{"formula": "O5SiSr3", "sg": "P4/ncc", "case": "Re_{Sr} (6-fold site), substituted fraction x = 1/12", "xc": "HSE06", "ΔE_sub [eV]": 7.28}
{"formula": "Ga2AlP3", "sg": "P3m1", "case": "Zn substituting for Al (site 1 of 2), 1 in 8", "xc": "PET-OMat-S (machine-learned potential)", "ΔE_sub [eV]": 1.07}
{"formula": "WC-type NNb", "case": "Cr_{Nb}, substituted fraction x = 1/18", "xc": "r²SCAN", "ΔE_sub [eV]": 2.27}
{"formula": "Au3BiIn4Sn", "sg": "P3m1", "case": "Zn_{In} (site 4 of 4), substituted fraction x = 1/16", "xc": "PBEsol", "ΔE_sub [eV]": 0.29}
{"formula": "CoMnNiPd", "sg": "P4_2/mmc", "case": "Pt_{Co}, substituted fraction x = 1/8", "xc": "r²SCAN", "ΔE_sub [eV]": -0.80}
{"formula": "phi-AgIn2", "case": "Ir_{Ag}, substituted fraction x = 1/8", "xc": "PET-MAD-S 1.6 (machine-learned potential)", "ΔE_sub [eV]": -0.64}
{"formula": "C5Si3Ti2", "sg": "I-4m2", "case": "Ta_{Ti}, substituted fraction x = 1/10", "xc": "PBEsol", "ΔE_sub [eV]": 0.34}
{"formula": "Co8ScZr3", "sg": "R3m", "case": "Ti_{Sc}, substituted fraction x = 1/4", "xc": "HSE06", "ΔE_sub [eV]": 0.15}